Simulation summary

When a (011)-oriented Pb6O10BN surface [Pmmn, orthorhombic] (outermost layer O, subsurface O) is calculated with r²SCAN+rVV10, the surface energy per unit area is 0.5 J/m².

When the (11-20) surface of VS [P63/mmc] (ending in S over V) is calculated with r2SCAN, the surface energy per unit area is 1.3 J/m².